Calculated properties

Calculations on Sc3Co6Cd2In (C2/m) with DFT-PBEsol (remark: doubtful: the cell and its end members may not have kept one structure) yield an alloy formation enthalpy from the P4/mmm parent compounds ScCo2In and ScCo2Cd of -1.764 meV atom⁻¹.